Computed values

* orthorhombic LiInS₂: r2SCAN meta-GGA effective mass of electrons 0.35 mₑ